With optB88-vdW, we obtain for Cs2InGaSe4 (C2) an enthalpy of mixing ΔH_mix from the C2/c end members CsGaSe2 and CsInSe2 of 4.839 meV atom⁻¹.